First-principles data

According to HSE06 hybrid DFT, Cl on O's site next to Ta on Zr's site in monoclinic ZrO2 (P21/c) (charge 0, spin 1, on the O site with 3 Zr at a mean 2.09 Å, about C1 symmetry, nucleus: O with 1 Ta at 2.10 Å and 3 Zr at 2.14 to 2.27 Å, 2.1 Å from the atom with the most spin) has an isotropic ¹⁷O hyperfine coupling a of 0.66 MHz, an axial ¹⁷O hyperfine coupling b (A∥ = a + 2b) of -3.24 MHz, a quadrupole coupling eQVzz/h of ¹⁷O of -1.05 MHz, a field-gradient asymmetry η of 0.28, a net spin on the atom (in its Voronoi cell) of 0.092 electrons and a net p spin on the atom (in its PAW sphere) of 0.022 electrons.
At the PBE0-D3(BJ) on r²SCAN+rVV10 geometries level, the reaction Ga-O + H2 → Ga-H + H-O of one molecule with one Ga-O bond in glassy Ga$_{2}$O$_{3}$ (at a typical 1.92 Å bond making Ga–O–Ga angles of 113° and 115°, target Ga bonded to 5 O, leaving O to 3 Ga) (remark: a learned potential made the glass; reducing the cations instead may be far more favourable; a higher saddle may lie on the way) shows a calculated gap of the cell at Γ (at the transition state) of 4.21 eV.
At the RPBE on rescaled r²SCAN geometries level, I migration by the interstitial mechanism in Ni3Si (Pm-3m) (at rest I takes a site of Si and pushes that atom out) (remark: not checked against measurements; the lowest interstitial has a host atom off its site, which may take a high barrier to reach; the whole cell distorts with the interstitial, so it may depend much on the cell's size; the small cell strains the interstitial, raising its energy; the small cell strains the saddle, raising its energy; a lower path may have been missed; reaching this path from the most stable site may cost more) shows a migration barrier for diffusion in three dimensions (without zero-point energy) of 1.79 eV and a migration barrier for diffusion in three dimensions (with zero-point energy from r2SCAN) of 1.78 eV.
At the rev-vdW-DF2//r²SCAN+rVV10 level, the reaction O-SiH2(NEt2)* + O3 → O-SiH2(NEtCHMe-OOOH)* (oxidant's insertion; following O-H* + SiH2(NEt2)2 → O-SiH2(NEt2)* + HNEt2; the grafted Si is bonded to one O of the surface) on α-cristobalite SiO$_{2}$(101) with single silanols (one OH per surface Si) at 4.9 per nm² (A = 1.63 nm² per surface cell) (remark: not checked against measurements; one determinant describes ozone poorly; other bonds change too) shows an activation barrier (from an intermediate) of 0.17 eV, a transition-state energy (relative to the separated reactants) of -0.32 eV and a reverse barrier of 1.58 eV.
At the r2SCAN meta-GGA level, an In atom (bonded to 5 O; to 6 O without the defect; 3.88 Å from the defect) at an O vacancy holding two H (charge +2; as one H on metal and a hydroxyl; the missing O was bonded to 1 In, 1 Ga and 1 Zn; nearest metals Zn at 1.9 Å, Ga at 1.9 Å, In at 2.3 Å, Ga at 3.3 Å and In at 3.7 Å) in a-InGaZnO (In:Ga:Zn = 3:2:1) (remark: not checked against measurements; a learned potential made the glass; without the cell's charged background, about 0.2 eV higher per unit of positive charge; with the core hole its sign may differ) shows an initial-state In 1s binding-energy shift (relative to its element's mean in the defect-free film) of 0.42 eV and an initial-state In 1s binding-energy shift (relative to the same atom without the defect) of 0.39 eV.
According to one-shot HSE06 on r²SCAN+rVV10 orbitals and geometries, a vacuum-separated Hf$_{0.5}$Zr$_{0.5}$O$_{2}$ (101) slab containing 5 cation planes and constructed from the tetragonal structure (space group P42/nmc) (indexing cell 3.6 × 3.6 × 5.2 Å, alternate-plane Hf/Zr order, adsorbate per face: 4 O as peroxide per 45 Å²) (remark: not checked against measurements; it may have no barrier to the lower form; only metastable; the k-mesh can miss a band edge) has an electron affinity (from the bulk band edge, face with the higher vacuum level) of 2.63 eV.
According to r2SCAN meta-GGA, an O atom (bonded to 1 In and 3 Ga; to 3 Ga without the defect; 3.64 Å from the defect) at an O vacancy holding one H (charge -1; as H on metal; the missing O was bonded to 2 In and 2 Ga; nearest metals In at 1.6 Å, In at 2.0 Å, Ga at 2.2 Å, Ga at 3.0 Å and Ga at 3.3 Å) in amorphous indium gallium oxide with an atomic In:Ga ratio of 2:1 (remark: such values missed their lab check; a learned potential made the glass; it may ionize in a larger cell; metals trap two of the electrons, and in HSE06 such forms are almost never as stable as charge +1; includes a lasting rearrangement of the glass) has a quadrupole coupling C_Q of ¹⁷O of -3.34 MHz and a field-gradient asymmetry η of 0.56.
According to r2SCAN meta-GGA, cleavage through a sheet of interstitial Fe in the (10-10) plane of AlN (P63mc) (wurtzite structure, 1.62 Fe per nm² or 1 per 4 primitive cells of the plane, neutral cell, cut between atomic planes 1.79 Å apart, with Al and N outermost on both sides) has a largest atomic magnetic moment (at a rigid opening of 0.25 Å) of 1.87 μB, a largest atomic magnetic moment (at a rigid opening of 0.45 Å) of 1.91 μB, a largest atomic magnetic moment (at a rigid opening of 0.65 Å) of 1.98 μB, a largest atomic magnetic moment (at a rigid opening of 0.9 Å) of 2.11 μB, a largest atomic magnetic moment (at a rigid opening of 1.4 Å) of 2.30 μB and a largest atomic magnetic moment (at a rigid opening of 2.2 Å) of 3.00 μB.
At the LDA on r²SCAN+rVV10 geometries level, 180° domain wall on (010) in ferroelectric orthorhombic Pca2_1 Hf$_{0.5}$Zr$_{0.5}$O$_{2}$ with N substituted for O at the wall (with the tetragonal pattern kept and the polar layers in register, cations ordered in planes that alternate along c, at -1% biaxial strain across the polar axis, charge -1, defect at (0.25, 0.75, 0.25) of the non-polar parent's cell, 3-fold O site, one defect per 53 Å² of wall, wall moving with oxygen staying in its cation tetrahedron) (remark: not checked against measurements; the wall slides freely from some places; uncorrected for its images' field, which can attract the wall) shows a highest overall climb for the wall to pass the defect (easier direction) of 0.532 eV and a highest overall climb for the wall to pass the defect (harder direction) of 0.561 eV.
According to PBEsol on HSE06 geometries, the indium-nitrogen pair (In$_{Hf}$–N$_{O}$) in monoclinic hafnium oxide (charge +1, spin 1/2, on the O site with 3 Hf at a mean 2.08 Å, about C1 symmetry, nucleus: Hf with 6 O at 2.05 to 2.24 Å and 1 N at 2.25 Å, 2.25 Å from the atom with the most spin) (remark: the isotropic part lacks core polarization) has an isotropic ¹⁷⁷Hf hyperfine coupling a of -13.8 MHz and an axial ¹⁷⁷Hf hyperfine coupling b (A∥ = a + 2b) of -0.65 MHz.
According to r²SCAN+rVV10, the reaction O-H* + ZnEt2 → O-ZnEt* + C2H6 (first ligand exchange) on hydroxylated MgO(111), with 13.1 bridging OH per nm² (0.91 nm² cell) has a zero-point correction to the activation barrier (from the adsorbed state) of -0.13 eV, a zero-point correction to the transition-state energy (relative to the separated reactants) of -0.12 eV, a zero-point correction to the adsorption energy before reaction of 0.01 eV and a zero-point correction to the reaction energy (from the separated reactants to the separated products) of 0.01 eV.
According to r²SCAN+rVV10, layered hexagonal (held flat) AlN with Ca on 8.33% of the cation sites and Zr on 8.33% of the cation sites (clamped to the wurtzite phase's (0001) plane at -1% biaxial strain, one quasi-random Al40Ca4Zr4N48 cell) (remark: not checked against measurements) has an energy relative to the wurtzite film of 432.9 meV per formula unit.